* monoclinic Nb3TaVN5 (Cm, #8): DFT-PBEsol theoretical energy gap 0.00 eV
* tetragonal Hf5SnSb2 (I4/mcm, #140), (101) surface, slab thickness = 7.5 Å: DFT-r2SCAN work function Φ 3.88 eV
* monoclinic diantimony trisulfide (Sb2S3) (P21/m, #11), isolated sheet, number of layers: 2: EV93 CBM depth below vacuum 3.43 eV
* rhombohedral magnesium telluride (MgTe) (R-3m, #166): r2SCAN+D3(BJ) theoretical energy gap 2.53 eV [observed: MgTe (phase not stated): band gap 3.6 eV]
* orthorhombic Sr2PdAuIn4 (Amm2, #38), (010) surface, slab thickness = 4.6 Å: DFT-PBEsol density of electronic states g(E) within roughly 0.2 eV on either side of the Fermi level 0.764 states/eV per atom
* ilmenite nickel titanium trioxide (R-3, #148): Hartree-Fock (remark: not the ground state) maximum local spin moment 1.897 μ_B [observed: ordered moment 2.3 μB (for Ni, neutron diffraction)]
* tetragonal FeRhCo2 (I-4m2, #119), (100) surface, slab thickness = 7.2 Å: DFT-PBEsol work function Φ 4.76 eV
* hexagonal YRh3Cu2 (P6/mmm, #191), neutral missing Y atom (VY), supercell of 36 atoms: r2SCAN+rVV10 density of electronic states g(E) within roughly 0.4 eV on either side of the Fermi level 0.975 states/eV per atom
* Ti3Mo2Ni (P4/mmm), Zr substituting for Ti (14-fold site), 8.33% Zr: DFT-r2SCAN unit-cell edge length a 3.146 Å, cell parameter along the c axis 9.210 Å, ⟨dNN⟩ (dopant site, 14-fold coordination) 2.918 Å, lattice volume change on a per-atom basis 1.612 %
* hexagonal Ca2Mg3Ir (P63/mmc, #194), (10-10) surface, slab thickness = 10.2 Å: r2SCAN+D3(BJ) surface formation energy 0.89 J/m^2
* tetragonal CdSn4Se5 (I4/m, #87), (100) surface, slab thickness = 9.3 Å: DFT-HSE06 CBM depth below vacuum 3.47 eV
* 2Ha-tantalum(IV) selenide, Sn substitutional on Ta (SnTa), site fraction 1/8: DFT (LDA) (remark: doubtful: it includes the strain energy of another functional's geometry) substitution energy 3.35 eV
* tetragonal Pt12Al3Ga (P-42m, #111): DFT-PBEsol cell volume per atom 14.6 A^3/atom
* BaTeSe2 (C2/c): PET-OMat-S (machine-learned potential) lowest ω_opt(Γ) (< 0 if imaginary) 47.01 1/cm
* tetragonal Pd4Au3Al (I4/mmm, #139), (100) surface, slab thickness = 8.2 Å: WC (remark: doubtful) density of electronic states g(E) within roughly 0.2 eV on either side of the Fermi level 0.267 states/eV per atom
* Ca3Ga4Si2, (110) film, about 8 Å thick (on the ordered crystal's own axes), with Y for the outermost Ca: DFT-HSE06 theoretical energy gap 0.00 eV